r²SCAN+rVV10 gives the reaction HCl(g) → HCl(surface, split or whole) on HCl adsorbed on clean Si(100)-p(2×2) with tilted dimers, 1.7 molecules nm⁻² (1.18 nm² cell) (remark: this method missed its lab check on metals) a mean reaction energy (from zero up to this coverage) of -2.96 eV and a mean reaction energy (from 0.8 per nm² up to this coverage) of -2.99 eV.
r²SCAN+rVV10 gives the reaction OH(surface) + HCl(g) → Cl(surface) + H2O(g) on OH-covered m-HfO2(-111) with 2.3 nm⁻² on-top and 2.3 nm⁻² bridge-bonded OH, after one-for-one Cl-for-OH exchange of 3.1 OH nm⁻² (1.31 nm² cell) (remark: not checked against measurements) a mean reaction energy (from zero up to this coverage) of -0.42 eV and a mean reaction energy (from 1.5 per nm² up to this coverage) of -0.28 eV.
(RPA+rSE)@PBEsol//r²SCAN+rVV10 predicts that the reaction O(surface) + 2 HCl(g) → 2 Cl(surface) + H2O(g) on initially bare a-Al2O3 after replacement of 0.9 O/nm² with Cl (2 Cl per O replaced) (1.11 nm² cell) (remark: not checked against measurements; a rebuilt layer, which a real surface needn't reach; one patch of a glass that a learned potential made) has a mean reaction energy (from zero up to this coverage) of -2.04 eV.
rev-vdW-DF2//r²SCAN+rVV10 predicts that the reaction HF(g) → HF(surface, split or whole) on (0001)-oriented GaN with OH (θ = 0.75) and H2O (θ = 0.25) preadsorbed on separate top Ga atoms, plus HF adsorbed at an areal density of 5.7 × 10¹⁴ cm⁻² (1.05 nm² cell) (remark: not checked against measurements; a rebuilt layer, which a real surface needn't reach; the polar slab has an unscreened field; the starting surface has a lower form) has a mean reaction energy (from zero up to this coverage) of -0.91 eV and a mean reaction energy (from 3.8 per nm² up to this coverage) of -0.86 eV.
rev-vdW-DF2//r²SCAN+rVV10 predicts that the reaction 1/2 S2(g) → S(surface) on RuAl(110) surface carrying 8.0 adsorbed sulfur atoms per nm², with no adsorbates beforehand (1.00 nm² cell) (remark: r2SCAN+rVV10 missed its lab check; r2SCAN+rVV10's magnetism here may be an artefact) has a mean reaction energy (from zero up to this coverage) of -2.69 eV and a mean reaction energy (from 4.0 per nm² up to this coverage) of -2.39 eV.
RPBE//r²SCAN+rVV10 predicts that the reaction OH(surface) + HCl(g) → Cl(surface) + H2O(g) on structurally rearranged OH-functionalized amorphous SiO2 surface following OH-to-Cl ligand exchange at 4.1 nm⁻² (1.45 nm² cell) (remark: not checked against measurements; a rebuilt layer, which a real surface needn't reach; one patch of a glass that a learned potential made) has a mean reaction energy (from zero up to this coverage) of 0.21 eV and a mean reaction energy (from 2.8 per nm² up to this coverage) of 0.32 eV.
r²SCAN+rVV10 gives the reaction HBr(g) → HBr(surface, split or whole) on HBr-treated ZnO(10-10) (wurtzite, bare before treatment, 0.7 molecules adsorbed per nm²) (1.34 nm² cell) (remark: not checked against measurements) a mean reaction energy (from zero up to this coverage) of -2.43 eV.
rev-vdW-DF2//r²SCAN+rVV10 gives the reaction 1/2 I2(g) → I(surface) on clean Ag(111) surface after uptake of 10.4 I atoms/nm² (0.86 nm² cell) (remark: r2SCAN+rVV10 missed its lab check; a rebuilt layer, which a real surface needn't reach) a mean reaction energy (from zero up to this coverage) of -1.00 eV and a mean reaction energy (from 7.0 per nm² up to this coverage) of -0.69 eV.